Rh₄CoAl₅ [P4/mmm]
functional: DFT-HSE06
mean atomic volume: 13 Å³ per atom

Ti₂TaCr [P4/mmm]
functional: MACE-MPA-0 (machine-learned potential)
remark: without LO-TO splitting
ω_max(Γ): 212 cm-1

In₂Ga₃N₃Sb₂ [R3m]
functional: DFT-r2SCAN
N(E) within ~0.2 eV of E_F: 0.157 states/eV per atom

Fe₁₄CoCd [Cmmm], -1.2% biaxial strain in the (001) plane
functional: PET-OMat-S (machine-learned potential)
mean atomic volume: 12 Å³ per atom